{"formula": "Σ75 52.2° asymmetric (3 4̄ 0)/(2 1̄1 10) GB in fcc Ir with segregated N", "case": "minimum-energy arrangement found, solute density 3.61 atoms nm⁻²", "xc": "DFT (r2SCAN)", "remark": "not checked against measurements; the solute changed the boundary's structure", "Ē_seg per solute atom from the most stable bulk Ir site, negative if bound [eV]": -1.98}